In experiments on ZnSe (F-43m), the formation enthalpy is -163.2 kJ/mol, or -0.8457 eV/atom (zincblende, 300 K). Calculations on zinc-blende ZnSe in F-43m, cubic with PET-OMat-S (machine-learned potential) (remark: doubtful: it includes the strain energy of another functional's geometry) yield a ΔE_f of -0.70 eV atom⁻¹.
With SevenNet-l3i5 (machine-learned potential), we obtain for trigonal YLa5O9 in P3m1, trigonal a ΔE_f of -3.43 eV atom⁻¹.
Experiment gives GeS (Pnma) a formation enthalpy of -17 kcal/mol (298 K). With rev-vdW-DF2, we obtain for cubic GeS in Fm-3m, cubic a ΔE_f of -0.35 eV atom⁻¹.
With PBEsol, we obtain for Cd2Zn3S4Se in R3m a ΔE_f of -0.68 eV atom⁻¹.
Calculations on orthorhombic Cd3Mg5Se8 in P222, orthorhombic with PBE (remark: doubtful: it includes the strain energy of another functional's geometry) yield a ΔE_f of -1.01 eV atom⁻¹.
With r2SCAN, we obtain for hexagonal BiRb3 a ΔE_f of -0.38 eV atom⁻¹.
When MgSe (Fm-3m) is measured, the formation enthalpy is -272 kJ/mol (NaCl type (B1), 298 K). Calculations on NaCl-type MgSe with PBE yield a ΔE_f of -1.24 eV atom⁻¹.
With PET-OMat-S (machine-learned potential), we obtain for Fe3CoNi2P3 in Amm2 a ΔE_f of -0.49 eV atom⁻¹.
With PBEsol, we obtain for Ba2FeNbO6 in P4/mmm a ΔE_f of -2.60 eV atom⁻¹.
With PBEsol, we obtain for orthorhombic Hf2ScKO6 in Amm2, orthorhombic (remark: doubtful: it includes the strain energy of another functional's geometry) a ΔE_f of -3.13 eV atom⁻¹.
Measurements on ZnS (phase not stated) find a formation enthalpy of -205.6 kJ/mol (298 K). With PET-OMat-S+D3(BJ) (machine-learned potential), we obtain for 4H-ZnS in P6_3mc, hexagonal (initialized in form 2 of P63mc) a ΔE_f of -0.87 eV atom⁻¹.
With RPBE, we obtain for trigonal MgPbSe2 in P3m1, trigonal a ΔE_f of -0.82 eV atom⁻¹.
Calculations on tetragonal Al4CuIr in P4/mmm, tetragonal with MACE-MPA-0 (machine-learned potential) yield a ΔE_f of -0.37 eV atom⁻¹.
With PBE+U, we obtain for orthorhombic In6Fe6Eu in Immm, orthorhombic a ΔE_f of 0.04 eV atom⁻¹.
Calculations on hexagonal SnLiN in P6_3mc, hexagonal with SevenNet-0 (machine-learned potential) yield a ΔE_f of -0.21 eV atom⁻¹.
Calculations on rhombohedral Rh2CuN2Cl2 in R3m, rhombohedral with PBEsol yield a ΔE_f of 0.08 eV atom⁻¹.
In experiments on NbO2 (P42/mnm), the formation enthalpy is -190.9 kcal/mol (tetragonal, TiO2 type, 298 K). Calculations on rutile NbO2 in P42/mnm with RPBE (remark: doubtful: it includes the strain energy of another functional's geometry) yield a ΔE_f of -2.34 eV atom⁻¹.
Calculations on orthorhombic SnTiSrBaO6 in Pmm2, orthorhombic with PBE (remark: doubtful: it includes the strain energy of another functional's geometry) yield a ΔE_f of -2.55 eV atom⁻¹.
Calculations on hexagonal PbAlCr4C2 in P-6m2, hexagonal with PBEsol yield a ΔE_f of 0.04 eV atom⁻¹.
With SevenNet-0 (machine-learned potential), we obtain for monoclinic Al3Ga2BN6 in Cm, monoclinic a ΔE_f of -0.97 eV atom⁻¹.
With PBEsol, we obtain for orthorhombic SnPb7S4Se4 in Cmmm, orthorhombic a ΔE_f of -0.52 eV atom⁻¹.
With PBEsol, we obtain for trigonal GeSi5C6 in P3m1, trigonal a ΔE_f of -0.16 eV atom⁻¹.
With r2SCAN, we obtain for tetragonal InKF4 in I-4m2, tetragonal a ΔE_f of -2.75 eV atom⁻¹.
As measured, CuBiSe2 (phase not stated) has a formation enthalpy of -105.9 kJ/mol (298 K, EMF). With vdW-DF-cx, we obtain for CuBiSe2 in Pmmn (remark: doubtful: it includes the strain energy of another functional's geometry) a ΔE_f of -0.21 eV atom⁻¹.
Calculations on tetragonal ScLi in P4/nmm, tetragonal (ordered, space group P4/nmm, 17% unlike pairs) with PET-OMat-S (machine-learned potential) yield a ΔE_f of 0.06 eV atom⁻¹.
With PBEsol, we obtain for hexagonal ZrHfN2 in P-6m2, hexagonal a ΔE_f of -1.89 eV atom⁻¹.
With PW91, we obtain for Ti3Cu2Ru in Pmmn a ΔE_f of -0.19 eV atom⁻¹.
With MACE-MPA-0+D3(BJ) (machine-learned potential), we obtain for monoclinic Nb2TaLi3O9 in Cm, monoclinic a ΔE_f of -2.64 eV atom⁻¹.
With SevenNet-0 (machine-learned potential), we obtain for tetragonal LuLaO3 in I4/mcm, tetragonal a ΔE_f of -3.48 eV atom⁻¹.
With TPSS, we obtain for monoclinic Sn5MgO6 in Pm, monoclinic (remark: doubtful: it includes the strain energy of another functional's geometry) a ΔE_f of -1.47 eV atom⁻¹.
With LDA, we obtain for In3Te2S in P-3m1 (remark: doubtful: it includes the strain energy of another functional's geometry) a ΔE_f of -0.37 eV atom⁻¹.
Calculations on tetragonal Ti2EuBaO6 in I-42m, tetragonal with LDA yield a ΔE_f of -3.53 eV atom⁻¹.